(101)-oriented alpha-cristobalite SiO2 with 4.9 Q3 Si-OH surface sites per nm², band of the symmetric C-H stretch of CH3 bonded to Si (3 modes per cell) at the reacting site before the step O-SiMe3* + BCl3 → O-BCl2* + SiMe3Cl (earlier: SiMe3(NMe2) binds at O-H and loses NMe2 as HNMe2), cell covering 1.6 square nanometres by rev-vdW-DF2 (remark: such values missed their lab check in r2SCAN+rVV10) -> harmonic wavenumber (intensity-weighted mean) 2931 cm-1